At the transition-state theory on rev-vdW-DF2//r2SCAN+rVV10 (no better than guessing on published processes) level, the initial uptake of SiCl4 with no inhibitor on bare Si(100), with buckled dimers (p(2×2)) versus amorphous Si2N2O with 1.7 NH2, 3.4 OH and 3.4 NH per nm² (precursor partial pressure 10 Pa) (remark: this method missed its lab check on sticking probabilities; first steps on ideal surfaces, not a film's selectivity; one patch of a glass that a learned potential made; the limits are for a further step that takes 1 s or no time; the slab has a lower form; this approach missed its lab check on selectivity; uptake on bare Si may be too low) shows a lower bound on log10 of the ratio of the uptake rate on bare Si to that on Si2N2O at 600 °C of 1.2 and a log₁₀ of the bare Si to Si2N2O uptake-rate ratio at 600 °C (upper limit) of 2.6.